First-principles data

Task: estimate the r2SCAN+rVV10 result for Sr2YNbO6 (Fm-3m).
Answer: shear modulus 66 GPa and Young's modulus 173 GPa